{"compound": "hydrogenated amorphous SiC with 42 atomic percent hydrogen (simulated as Si40C44H60)", "system": "reaction Si-C + HCl → Si-Cl + H-C of one molecule with one Si-C bond, at a 1.89 Å bond chosen for low product energy, attacked Si: 4 C, leaving C: 1 H + 3 Si at 84°, 113° and 116° to the bond", "method": "r2SCAN+rVV10", "remark": "this method missed its lab check on reaction energies; the glass is a bond-switching model", "free energy of reaction (each gas at 1 bar, 25 °C) [eV]": -1.06, "free energy of reaction (each gas at 1 bar, 400 °C) [eV]": -0.48, "free energy of reaction (each gas at 1 bar, 900 °C) [eV]": 0.29}
{"compound": "non-crystalline SiOCN with 11 atom % H (represented by Si40O40N18C10H14)", "system": "reaction Si-N + HBr → Si-Br + H-N of one molecule with one Si-N bond, one 1.69 Å bond picked for low TS energy, with 2 O and 2 N on the attacked Si and 1 H and 2 Si on the leaving N, whose other bonds make 117° and 135° with the reacting bond", "method": "r2SCAN+rVV10", "remark": "this method missed its lab check on reaction energies; the glass is a bond-switching model; the attacked bond doesn't fully break", "free energy of reaction (each gas at 1 bar, 25 °C) [eV]": 0.18, "free energy of reaction (each gas at 1 bar, 400 °C) [eV]": 0.77, "free energy of reaction (each gas at 1 bar, 900 °C) [eV]": 1.53}
{"compound": "amorphous GeSe2", "system": "reaction Ge-Se + NH3 → Ge-NH2 + H-Se of one molecule with one Ge-Se bond, at one 2.4 Å bond picked for a low transition state, with the attacked Ge bonded to 4 Se, and the leaving Se to 2 Ge at an angle of 79° to the bond", "method": "r2SCAN+rVV10", "remark": "this method missed its lab check on reaction energies; a learned potential made the glass", "free energy of reaction (each gas at 1 bar, 25 °C) [eV]": 0.57, "free energy of reaction (each gas at 1 bar, 400 °C) [eV]": 1.10, "free energy of reaction (each gas at 1 bar, 900 °C) [eV]": 1.75}
{"compound": "OSG network (SiCOH) of composition Si32C16O48H32 whose bridging units are 25% CH2", "system": "reaction Si-C + H2S → Si-SH + H-C of one molecule with one Si-C bond, one typical bond, r = 1.86 Å, θ(Si–C–X) = 107°/110°/115°, nearest neighbors of attacked Si: 2 O and 2 C, of leaving C: 2 H and 2 Si", "method": "r2SCAN+rVV10", "remark": "this method missed its lab check on reaction energies; the glass is a bond-switching model", "free energy of reaction (each gas at 1 bar, 25 °C) [eV]": 1.18, "free energy of reaction (each gas at 1 bar, 400 °C) [eV]": 1.80, "free energy of reaction (each gas at 1 bar, 900 °C) [eV]": 2.60}
{"compound": "OSG (SiCOH) with one methyl group per three Si atoms (modeled as Si30C10O55H30)", "system": "reaction Si-CH3 + CH3OH → Si-OCH3 + CH4 of one molecule with one Si-CH3 bond, one typical bond, r = 1.84 Å, θ(Si–C–X) = 109°/111°/112°, nearest neighbors of attacked Si: 3 O and 1 C, of leaving C: 3 H and 1 Si", "method": "r2SCAN+rVV10", "remark": "this method missed its lab check on reaction energies; the glass is a bond-switching model", "free energy of reaction (each gas at 1 bar, with the by-product removed to the gas, 25 °C) [eV]": -1.20, "free energy of reaction (each gas at 1 bar, with the by-product removed to the gas, 400 °C) [eV]": -1.11, "free energy of reaction (each gas at 1 bar, with the by-product removed to the gas, 900 °C) [eV]": -0.97}
{"compound": "amorphous-phase SnO2", "system": "reaction Sn-O + CH3OH → Sn-OCH3 + H-O of one molecule with one Sn-O bond, one bond chosen as representative, 2.28 Å long, coordination 6 O at the attacked Sn and 3 Sn at the leaving O, angles to the bond at that O 100° and 136°", "method": "r2SCAN+rVV10", "remark": "this method missed its lab check on reaction energies; a learned potential made the glass; other bonds change too; the search is unsure in glasses with a metal; the molecule falls apart with no barrier", "free energy of reaction (each gas at 1 bar, 25 °C) [eV]": 4.17, "free energy of reaction (each gas at 1 bar, 400 °C) [eV]": 4.99, "free energy of reaction (each gas at 1 bar, 900 °C) [eV]": 6.06}
{"compound": "silicon-rich amorphous SiN:H network in which H makes up 13% of the atoms (Si52N56H16 cell)", "system": "reaction Si-N + HCl → Si-Cl + H-N of one molecule with one Si-N bond, at one 1.73 Å bond picked as typical, with the attacked Si bonded to 1 H, 2 N and 1 Si, and the leaving N to 3 Si at angles of 108° and 127° to the bond", "method": "r2SCAN+rVV10", "remark": "this method missed its lab check on reaction energies; the glass is a bond-switching model; the attacked bond doesn't fully break", "free energy of reaction (each gas at 1 bar, 25 °C) [eV]": 1.52, "free energy of reaction (each gas at 1 bar, 400 °C) [eV]": 2.12, "free energy of reaction (each gas at 1 bar, 900 °C) [eV]": 2.89}
{"compound": "amorphous-phase LaAlO3", "system": "reaction La-O + HBr → La-Br + H-O of one molecule with one La-O bond, one site picked for a low TS, d(La–O) = 2.45 Å, CN(attacked La) = 7 O, CN(leaving O) = 1 Al + 2 La, angles to the bond at O = 96°, 122°", "method": "r2SCAN+rVV10", "remark": "this method missed its lab check on reaction energies; a learned potential made the glass; other bonds change too; the search is unsure in glasses with a metal; the molecule falls apart with no barrier; the attacked bond doesn't fully break; includes a lasting rearrangement of the glass", "free energy of reaction (each gas at 1 bar, 25 °C) [eV]": -0.38, "free energy of reaction (each gas at 1 bar, 400 °C) [eV]": 0.22, "free energy of reaction (each gas at 1 bar, 900 °C) [eV]": 0.99}